Calculated properties

polar orthorhombic (Pca21) Hf0.5Zr0.5O2 with Ti on 12.5% of the cation sites, (001) film at -2% biaxial strain, one quasi-random Hf14Zr14Ti4O64 cell, single domain, axis 1 the long one and 3 along the polarization as counted from fluorite; r²SCAN+rVV10; clamped-ion piezoelectric stress constant e33: 0.69 C m⁻²; internal-relaxation part of the piezoelectric stress coefficient e33: -1.59 C m⁻²; clamped-ion elastic stiffness constant c33: 451 GPa
wurtzite ZnO with Zr on 2.08% of the cation sites and compensating vacancies on 2.08% of the cation sites, stress-free, one quasi-random Zn46ZrO48 cell, single domain; r²SCAN+rVV10; clamped-ion piezoelectric stress constant e33: -0.62 C m⁻²; internal-relaxation part of the piezoelectric stress coefficient e33: 2.08 C m⁻²; clamped-ion elastic stiffness constant c33: 305 GPa
cadmium-doped wurtzite ZnO (8.33% of cation sites), (0001) thin film under 0% biaxial strain, one quasirandom Zn44Cd4O48 supercell, monodomain state; r²SCAN+rVV10; clamped-ion piezoelectric stress constant e33: -0.68 C m⁻²; internal-relaxation part of the piezoelectric stress coefficient e33: 2.05 C m⁻²; clamped-ion elastic stiffness constant c33: 302 GPa
wz-Al0.67Sc0.33N:Ca,Hf with 4.17% Ca and 4.17% Hf as percentages of all cation sites, single-domain, fully relaxed Al28Sc16Hf2Ca2N48 supercell, one special quasi-random structure; r²SCAN+rVV10; clamped-ion piezoelectric stress constant e33: -0.50 C m⁻²; internal-relaxation part of the piezoelectric stress coefficient e33: 3.08 C m⁻²; clamped-ion elastic stiffness constant c33: 348 GPa